{"formula": "a free-standing (001) film of 6 cation layers cut from monoclinic (P21/c) HfO2", "case": "2×1 cell, bare, doped with 1 Zr for Hf per 53 Å² cell, dopants in the middle layers", "xc": "r²SCAN+rVV10", "remark": "not checked against measurements", "solution energy (taking up monoclinic ZrO2 and giving off monoclinic HfO2) [eV per Zr]": 0.000, "doping-induced change in vacuum-level offset (absolute value) [eV]": 0.01}
{"formula": "a-In–Ga–Zn–O with cation ratio In:Ga:Zn = 3:1:2", "case": "Zn atom (bonded to 4 O; to 5 O without the defect; 2.47 Å from the defect) at an O vacancy holding two H (charge +2; as one H on metal and a hydroxyl; the missing O was bonded to 4 In; nearest metals In at 2.1 Å, In at 2.3 Å, In at 2.3 Å, In at 2.6 Å and Ga at 3.5 Å)", "xc": "HSE06 on r²SCAN geometries", "remark": "such values missed their lab check; a learned potential made the glass", "C_Q(⁶⁷Zn) [MHz]": -22.7}
{"formula": "the gas-phase ion-pair formation e⁻ + Co(vtms)(CO)(NO) → Co(CO)(NO)⁻ + SiMe3(vinyl)⁺ + e⁻", "case": "vtms: vinyltrimethylsilane", "xc": "r²SCAN-D4//ωB97X-D3(BJ)", "remark": "not checked against measurements", "thermochemical threshold at 0 K [eV]": 9.20}
{"formula": "amorphous Ga-Zn oxide (Ga:Zn = 5:1)", "case": "22 non-hydroxyl O atoms (those within 4 Å of the defect) at an O vacancy holding two H (charge +2; as one H on metal and a hydroxyl; the missing O was bonded to 2 Ga and 1 Zn; nearest metals Ga at 1.8 Å, Ga at 2.1 Å, Zn at 2.5 Å, Ga at 2.9 Å and Ga at 3.1 Å)", "xc": "r2SCAN", "remark": "not checked against measurements; a learned potential made the glass; without the cell's charged background, about 0.2 eV higher per unit of positive charge", "average initial-state O 1s BE shift vs. the same atoms in the defect-free cell [eV]": 0.23}
{"formula": "zinc monoxide (ZnO)", "case": "interstitial H atom next to Si at the Zn position, M_tot = 1 μ_B at q = +2, M_tot = 0 μ_B at q = +1", "xc": "HSE06 + one-dimensional multiphonon theory", "remark": "one charge is never the lowest (negative U); the pair isn't bound at some charges; such values missed their lab check badly, and real capture can be far faster", "σp (direct multiphonon, 300 K, q = +1) [cm²]": 5.8e-19, "σp (direct multiphonon, 150 K, q = +1) [cm²]": 7.3e-20, "σp (direct multiphonon, 450 K, q = +1) [cm²]": 1.5e-18, "hole trapping coefficient at 300 K via direct multiphonon emission, trap charge state +1 prior to capture [cm³/s]": 5.2e-12, "activation energy of the hole capture cross section near 300 K for charge state +1 [eV]": 0.07}
{"formula": "the aqueous reaction HF + Ga(OH)2(NHGaF(OH)(H2O))(H2O) → Ga(OH)2(NH2)(H2O) + GaF2(OH)(H2O)", "case": "undissociated molecules at 1 mol/L in pure water, no explicit solvent", "xc": "ωB97M-V/SMD//B3LYP-D4", "remark": "checked against only a few measurements; the continuum hydrates HF too weakly", "reaction free energy at 25 °C [kJ/mol]": -39.4, "electronic energy of reaction [kJ/mol]": -25.8}
{"formula": "a-In–Ga–Zn–O with cation ratio In:Ga:Zn = 2:3:1", "case": "O atom (bonded to 1 In, 2 Ga and 1 Zn at 1.89 to 2.27 Å), melt-quench model no. 8, without defects", "xc": "HSE06 on r²SCAN geometries", "remark": "such values missed their lab check; a learned potential made the glass", "C_Q(¹⁷O) [MHz]": 3.76}
{"formula": "cubic gallium aluminum phosphide Ga3AlP4", "sg": "P-43m, cubic", "case": "Be at the Ga position, ordered alloy, elemental reference states for all atomic chemical potentials", "xc": "rev-vdW-DF2 with HSE06 band edges", "remark": "not checked against measurements", "defect formation enthalpy with the Fermi energy at midgap [eV]": 0.03, "equilibrium charge state for a mid-gap Fermi level [e]": -1}
{"formula": "transition state of the gas-phase protolysis SiH(CH3)2(N(CH3)2) + H2 → SiH2(CH3)(N(CH3)2) + CH4", "case": "along the singlet reaction coordinate", "xc": "ωB97X-D3(BJ)", "length of the forming H–C bond [angstrom]": 1.38, "Mayer bond order between the bond-forming H and C atoms": 0.36}
{"formula": "gaseous SiH3Ph", "case": "name: phenylsilane", "xc": "G0W0@ωB97X-D3(BJ)//ωB97X-D3(BJ)", "ionisation energy of occupied level 7, counted from the highest, degenerate levels grouped [eV]": 13.7, "ionisation energy of occupied level 8, counted from the highest, degenerate levels grouped [eV]": 14.6, "ionisation energy of occupied level 9, counted from the highest, degenerate levels grouped [eV]": 15.4, "ionisation energy of occupied level 10, counted from the highest, degenerate levels grouped [eV]": 16.9, "ionisation energy of occupied level 11, counted from the highest, degenerate levels grouped [eV]": 18.1, "ionisation energy of occupied level 12, counted from the highest, degenerate levels grouped [eV]": 19.8}
{"formula": "polar orthorhombic (Pca21) ZrO2 with Ce on 12.5% of the cation sites", "case": "(111) film at -2% biaxial strain, one quasi-random Zr28Ce4O64 cell, uniform polarization reversal with oxygen crossing the cation planes, through Pbcm", "xc": "r2SCAN", "remark": "the same calculation in r2SCAN+rVV10 missed its lab check; real films switch at far lower fields", "homogeneous-switching coercive field from the path's steepest slope, forward [MV/cm]": 13.0, "Ec,int from the path's maximum slope, backward direction [MV/cm]": 12.4}
{"formula": "aqueous [Sn(C2O4)(OH)3(H2O)]⁻ ion", "case": "octahedral, singlet, ligand bound by 2 carboxyl O; ligand, in any protonation state: oxalate", "xc": "B3LYP-D4/C-PCM with 12 explicit outer waters", "dav(Sn–O_carboxyl) [angstrom]": 2.141, "mean Sn–O(hydroxido) bond length [angstrom]": 2.032, "average Sn–OH₂ bond length [angstrom]": 2.198, "number of H-bonds donated to outer-shell waters": 4, "number of hydrogen bonds accepted from outer-sphere water molecules": 7}
{"formula": "tetragonal dizirconium silicide (Zr2Si)", "sg": "I4/mcm, tetragonal", "case": "vacant Zr site next to an interstitial O atom", "xc": "LAK + defect scattering theory", "remark": "not checked against measurements", "orientationally averaged specific residual resistivity (dilute limit) [μΩ cm per at.%]": 85.1}
{"formula": "Ti-substituted Hf0.75Zr0.25O2 with the tetragonal P42/nmc structure and an Ti cation fraction of 3.12%", "case": "relaxed lattice parameters and positions (zero stress), one Hf23Zr8TiO64 SQS, no configurational averaging", "xc": "r²SCAN+rVV10", "effective coordination number (ECN) of Ti": 4.1, "average length of bonds to Ti [angstrom]": 1.879, "effective coordination number (ECN) of Hf": 6.6, "average length of bonds to Hf [angstrom]": 2.136, "effective coordination number (ECN) of Zr": 6.7, "average length of bonds to Zr [angstrom]": 2.153}
{"formula": "gaseous Pt(OAc)2", "case": "name: bis(acetato)platinum", "xc": "binary-encounter-Bethe (BEB) theory on Hartree-Fock orbitals with an ωB97M-V threshold", "remark": "not checked against measurements", "10 eV total electron ionisation (EI) cross-section [Å²]": 0.0974}
{"formula": "S adatom on the Si-terminated tetragonal WSi2(112) surface", "case": "1.2 S atoms per nm², energetically preferred site", "xc": "rev-vdW-DF2", "remark": "this method missed its lab check on pure metals", "E_ads(S) vs. H2S(g) − H2(g) (exothermic if < 0) [eV]": -1.38}